Calculated properties

Ga3AlPSb3 (R3m), +1% biaxial strain in the (0001) plane by r²SCAN → strain perpendicular to the (0001) plane -0.475 %
Ruddlesden–Popper O7Sr3V2, at 4.5 GPa by r²SCAN → volumetric change -2.711 %
Al3AsInP2Sb (Cm), +1% biaxial strain in the (100) plane by PET-MAD-S 1.6+D3(BJ) (machine-learned potential) → V/N 24 A^3/atom
Al5InP3Sb3 (P3m1), -0.8% biaxial strain in the (0001) plane by PET-OMat-S (machine-learned potential) → V/N 26 A^3/atom
W4AlGeC2 (P-6m2) by HSEsol → lowest zone-centre optic mode frequency (negative when imaginary) 55.25 cm^-1
Al6AsIn2N4Sb3 (Cm) by GGA-PBEsol → mass per unit volume 4.638 g/cm^3, mean nearest-neighbour distance 2.142 angstrom, unit-cell edge length a 12.91 angstrom, b-axis lattice constant 8.183 angstrom, lattice parameter c 6.328 angstrom, angle β between the conventional lattice vectors a and c 108.0 degrees
CsGeLi2O4Rb (P-1) by r²SCAN (remark: doubtful) → hole eff. mass (directional harmonic avg.) 4.437 m0
Cl2HNa (Pnnm), +4.5% uniaxial strain along [010] by HSE06 → average strain perpendicular to the loading direction -1.309 %